GGA-PBEsol gives B in place of Si at the (113) twin boundary in C54-phase TiSi2 (1.4 solute atoms per nm², with a the shortest axis and c the longest) (remark: not checked against measurements) a segregation energy from the same sort of site in bulk TiSi2 (negative if bound) (most stable site) of -1.66 eV.